DFT results

Task: estimate the PBE result for WGa4 [Immm, orthorhombic].
Answer: E_f 0.26 eV/atom

Q: What does PBE give for WVSe4 [P21/c, monoclinic] (ferromagnetic) (remark: doubtful)?
A: The E_f is -0.38 eV/atom.

Task: estimate the PBE result for B2NP [P-6m2, hexagonal] (remark: doubtful: it includes the strain energy of another functional's geometry).
Answer: E_f 0.19 eV/atom

Task: estimate the r²SCAN result for Ga6Al2P7As [P3m1].
Answer: E_f -0.55 eV/atom

Task: estimate the PBEsol result for TaWNi6 [P-6m2, hexagonal].
Answer: E_f -0.22 eV/atom

Task: estimate the TPSS result for PtNi3PbSi [P3m1, trigonal].
Answer: E_f -0.14 eV/atom

Task: estimate the PBEsol result for Ag2CoSn [P4/nmm].
Answer: E_f 0.06 eV/atom

Q: What does PBE give for manganotapiolite (manganese tantalate) (remark: doubtful: it includes the strain energy of another functional's geometry)?
A: The E_f is -2.67 eV/atom.

Task: estimate the r²SCAN result for silver aluminum telluride (AgAlTe2) [R-3m, rhombohedral] (remark: doubtful: it includes the strain energy of another functional's geometry).
Answer: E_f -0.27 eV/atom

Q: What does PBE give for PbPtCl6 [R-3m]?
A: The E_f is -0.75 eV/atom.

Q: What does PBEsol give for Sr2ZrSnO6 [Pmm2, orthorhombic]?
A: The E_f is -2.85 eV/atom.

Q: What does PET-OMAD-S (machine-learned potential) give for TaInS2 [P-6m2, hexagonal]?
A: The E_f is -0.95 eV/atom.